DFT results

formula, space group, system, method, result
MnBi2Te4, R-3m, "sheet, 1 layer", r2SCAN+D3(BJ), CBM depth below vacuum 3.96 eV
YAl3F12, "Im-3m, No. 229", -, DFT (PBEsol), E_form -3.66 eV per atom